Calculated properties

* Sn2LaMg (I-42m), gold-for-magnesium substitution, 1 in 8: PBEsol substitution energy 0.10 eV
* Cr2CoSe4 (C2/m), (110) slab, 6.8 Å film: HSE06 density of states within about 0.2 eV of the Fermi level 0.087 states/eV per atom, spin polarisation near the Fermi level 100 %, largest spin moment on one atom 3.248 μB
* MnKSbI6 (P312), (11-20) slab, 15.1 Å film: HSE06 ionization potential 6.70 eV
* TaBa2S2Se2 (I4/mmm), (100) slab, 7.2 Å film: PBEsol work function 3.25 eV
* Ni5Pt3Sn8 (C2/m): BEEF-vdW density of states within about 0.4 eV of the Fermi level 0.426 states/eV per atom
* AlWTa2 (P4/mmm), (110) slab, 4.7 Å film: vdW-DF3-opt2 (remark: doubtful: it includes the strain energy of another functional's geometry) surface energy 2.29 J/m²
* Ruddlesden-Popper Fe2Sr3O6, (101) slab, 11.2 Å film: AM05 (remark: not the ground state) density of states within about 0.2 eV of the Fermi level 0.396 states/eV per atom, spin polarisation near the Fermi level -52.41 %, largest spin moment on one atom 3.791 μB
* SrSn2Ge2, (11-20) film, about 10 Å thick (on the ordered crystal's own axes): PBEsol density of states within about 0.2 eV of the Fermi level 0.534 states/eV per atom
* NbRb2Br2I4 (C2/m): HSE06 (remark: doubtful: it includes the strain energy of another functional's geometry) formation energy -1.23 eV per atom
* Ir4Mn (I4/m), (110) slab, 12.7 Å film: HSE06 (remark: not the ground state) calculated band gap 0.00 eV
* YMg5Ca2 (I4/mmm), neutral calcium-site vacancy, 32-atom cell: LDA density of states within about 0.4 eV of the Fermi level 0.706 states/eV per atom
* Fe2Sb3 (R-3c), (10-11) slab, 7.8 Å film: AM05 (remark: doubtful: it includes the strain energy of another functional's geometry) surface energy 1.33 J/m²